DFT results

Calculations on orthorhombic Ni5LaSr9O20 (Imm2) with DFT-r2SCAN yield an εp of occupied O states of -1.90 eV.

With DFT-r2SCAN, we obtain for tetragonal NiBa2O4 (I4/mmm) an εp of occupied O states of -1.81 eV.

With DFT-r2SCAN, we obtain for monoclinic Ni5Sr10O19 (C2/m) an εp of occupied O states of -2.03 eV.